Calculated properties

compound  space group  functional  calculated energy band gap [eV]
Ga5In3N8  P3m1, trigonal  r²SCANh  1.33